DFT results

ReMoS4 [C2/m, no. 12], 2D form, 2-layer | HSE06+D3(BJ) | DOS near E_F (about ±0.2 eV): 0.146 states/eV per atom
Nb3Rh [Fm-3m], (110) surface, 9.0 Å film | r2SCAN | DOS near E_F (about ±0.2 eV): 0.831 states/eV per atom
IrTiSr (100) [P4/nmm, no. 129], t_film = 4.3 Å | LDA | DOS near E_F (about ±0.2 eV): 0.929 states/eV per atom
Ga4Co5Cr (110) [P4/mmm, no. 123], t_film = 8.0 Å | optPBE-vdW | DOS near E_F (about ±0.2 eV): 0.891 states/eV per atom | spin polarization near the Fermi level: 36.08 % | largest local magnetic moment (spin contribution): 2.035 μ_B
VTa8 (110) [I4/mmm, no. 139], t_film = 13.8 Å | HSE06 | DOS near E_F (about ±0.2 eV): 1.057 states/eV per atom
Cu3Ca2O5 (100) [Cmmm, no. 65], t_film = 3.8 Å | r2SCAN | DOS near E_F (about ±0.2 eV): 0.391 states/eV per atom
MoNbO4 (100) [I-4m2, no. 119], t_film = 6.0 Å | HSE12s+SOC | DOS near E_F (about ±0.2 eV): 0.198 states/eV per atom
MgSc4Al5 [P4/mmm], (110) surface, 4.5 Å film | HSE12s | DOS near E_F (about ±0.2 eV): 0.616 states/eV per atom
MgRh3In2 [P-3m1] | PBEsol | DOS near E_F (about ±0.2 eV): 0.244 states/eV per atom
Ca2YGa6 [P6/mmm] | HSE12s (remark: doubtful) | DOS near E_F (about ±0.2 eV): 0.347 states/eV per atom
Ga3Cu3Pd (0001) [P63/m, no. 176], t_film = 10.4 Å | r2SCAN | DOS near E_F (about ±0.2 eV): 0.381 states/eV per atom
GaCu2Zr (110) [Fm-3m, no. 225], t_film = 8.7 Å | LDA | DOS near E_F (about ±0.2 eV): 0.458 states/eV per atom